Task: estimate the optB88-vdW//rev-vdW-DF2 result for the step from cyclo[CCH(O)CH$_2$CHCHCH]* and O* (initial state) to cyclo[CCH(O)CHCHCHCH]* and OH* (final state) on the Ru(10-11) facet (remark: the same calculation in rev-vdW-DF2 missed its lab check; a much lower path may exist).
Answer: barrier height from the separately adsorbed reactants 1.63 eV